Formula & Symmetry & Theory & Formation energy [eV/atom] \\
\hline
CaBe2F6 & P2 & r2SCAN meta-GGA & -3.70 \\